Calculated properties

monoclinic Mg₂Cd₂Sn₂Se₅S (Cm) / AM05 (remark: doubtful: it includes the strain energy of another functional's geometry) / mixing energy relative to MgCdSnS₃ and MgCdSnSe₃ in the P3m1 structure 2.804 meV per atom